Calculated properties

We ran r2SCAN on the (001) surface of tetragonal Zr9S2 (space group I41/amd) and found that its surface formation energy is 1.50 J m-2.